hybrid DFT (HSE06) run on regular Si-O bond near the interface of SiO2 on the polar faces of GaN, 1.3 Å into the amorphous SiO2 from interface 1, the Ga face, (0001), of GaN against SiO2, total charge 0, reaction: among the atoms of Si-O + HCl, a step that breaks O-H and forms O-H (remark: one path at one site in one model; a more direct path may be much lower; not checked against measurements) finished: energy of the transition state relative to the neutral site alone and HCl in the gas = 0.10 eV